Calculated properties

At the rigid-ion Morse (force field) level, ordered Ba0.5Sr0.5TiO3 (Fm-3m) (-2% uniaxial strain along [001]) shows a strain energy of 2.490 meV per atom and a longitudinal stress in uniaxial tension (+) or compression (−) of -3.263 GPa.

According to PET-OMat-S (machine-learned potential), δ′-niobium(III) nitride (P6_3/mmc) (-1% biaxial strain in the (0001) plane) has a strain energy of 4.619 meV per atom and an average in-plane stress (σxx + σyy)/2 (tensile > 0) of -6.892 GPa.